DFT results

* YPt6Cu6 (space group Immm): r2SCAN meta-GGA nearest-neighbour spacing d(Cu–Cu) 2.48 Å, shortest Pt–Cu distance 2.56 Å, shortest Y–Pt distance 2.94 Å
* Ba3RhAg2 (space group Pnma): r2SCAN meta-GGA shortest Rh–Ag distance 2.80 Å, shortest Ba–Rh distance 3.12 Å
* Fe2Pd3 (space group Cmcm): r2SCAN meta-GGA shortest Fe–Pd distance 2.58 Å
* MoCo2Ir (space group Cmcm): r2SCAN meta-GGA shortest Mo–Co distance 2.53 Å, shortest Co–Ir distance 2.55 Å
* MgCu4Zn8 (space group I4/mmm): r2SCAN meta-GGA nearest-neighbour spacing d(Cu–Cu) 2.46 Å, shortest Cu–Zn distance 2.48 Å, shortest Mg–Zn distance 2.95 Å
* BaYF6 (space group P-1): r2SCAN meta-GGA nearest-neighbour spacing d(F–F) 1.62 Å, shortest Y–F distance 2.19 Å, shortest Ba–F distance 2.55 Å
* Co3Rh2 (space group I4/mmm): r2SCAN meta-GGA nearest-neighbour spacing d(Co–Co) 2.41 Å, shortest Co–Rh distance 2.55 Å
* LiFeV(PO4)2F2 (space group P1): r²SCAN+U shortest P–O distance 1.51 Å, shortest V–O distance 1.78 Å, shortest V–F distance 1.88 Å, shortest Li–F distance 1.91 Å, shortest Fe–O distance 1.95 Å
* AgMnV2O7 (space group C2): r²SCAN+U shortest V–O distance 1.67 Å, shortest Mn–O distance 1.92 Å, shortest Ag–O distance 2.25 Å
* Cs3Sb2 (space group C2/c): r²SCAN+rVV10 nearest-neighbour spacing d(Sb–Sb) 2.77 Å, shortest Cs–Sb distance 3.80 Å, nearest-neighbour spacing d(Cs–Cs) 3.97 Å
* NbCoRuIn (space group F-43m): r2SCAN meta-GGA shortest Co–In distance 2.72 Å, shortest Nb–Co distance 2.72 Å, shortest Nb–Ru distance 2.72 Å
* CuGa2Te4 (space group P-42m): r²SCAN+rVV10 shortest Cu–Te distance 2.56 Å, shortest Ga–Te distance 2.62 Å
* AgCuSO4 (space group I-4): r2SCAN meta-GGA shortest S–O distance 1.49 Å, shortest Cu–O distance 2.09 Å, shortest Ag–O distance 2.44 Å
* NaSrNpBr6 (space group P-31c): r²SCAN+rVV10 shortest Np–Br distance 2.90 Å, shortest Na–Br distance 2.91 Å, shortest Sr–Br distance 3.05 Å
* MgAgAu2 (space group Pmmn): r2SCAN meta-GGA shortest Ag–Au distance 2.87 Å, shortest Mg–Au distance 2.87 Å
* V6Mo5Ru (space group Immm): r2SCAN meta-GGA shortest V–Mo distance 2.62 Å, shortest V–Ru distance 2.63 Å